Computed values

KTlCl2 (P-3m1); PBEsol; Debye temperature from elastic constants: 147.9 K
AlInScN₃ (P3m1, #156); LDA; Debye temperature from elastic constants: 713.4 K
L12 Ni3Pt (Pm-3m); PBEsol; Debye temperature from elastic constants: 408.1 K
Sn3GeSi2N8 (Pm); MACE-MPA-0 (machine-learned potential); Debye temperature from elastic constants: 429.2 K